Calculated properties

HfO2 [P21/c], (101) surface, baddeleyite structure, axes a < b < c, β = 100°, 16.8 Å slab, relaxed in the 1×1 cell, cut between atomic planes 1.10 Å apart, with O outermost on both sides; DFT-r2SCAN (remark: may be a surface state); binding energy of the highest occupied state relative to the vacuum level 6.23 eV